DFT results

An In atom (bonded to 6 O; 3.59 Å from the defect) at an O vacancy holding two H (charge +2; as one H on metal and a hydroxyl; the missing O was bonded to 1 In, 1 Ga and 1 Zn; nearest metals Zn at 1.9 Å, In at 2.1 Å, Ga at 2.7 Å, Zn at 3.4 Å and Zn at 3.4 Å) in low-density non-crystalline InGaZnO4 (mass density 5.53 g/cm³) was studied in LAK on r2SCAN geometries (remark: such values missed their lab check, which had only other elements; a learned potential made the glass), where its C_Q (e²qQ/h) of ¹¹⁵In equals -216 MHz.